monoclinic BaSr3Mg2As4 (Cm, no. 8) by DFT (LDA) => alloy formation enthalpy from the Cmc21 parent compounds Ba2MgAs2 and Sr2MgAs2 15.47 meV/atom